Simulation summary

With r2SCAN+rVV10, we obtain for a single Co adatom on Cu(111) with Al in a quarter of its top layer (remark: the added element's arrangement is assumed) a nearest-neighbor Cu distance at the saddle point of the minimum-barrier hop of 2.28 angstrom, an adatom height at the transition state of the easiest hop, relative to the clean surface's outermost atom of 1.72 angstrom, a Bader charge at the saddle point of the lowest-barrier hop of -0.12 e and an adatom spin moment magnitude (Hirshfeld) at the lowest-barrier hopping saddle point of 2.10 μ_B.